compound & space group & system & functional & surface energy [J/m2] \\
\hline
Cu$_2$LuNi$_3$ & No. 160 & (21$\bar{3}$1) surface plane, spin polarization neglected & r2SCAN & 2.12 \\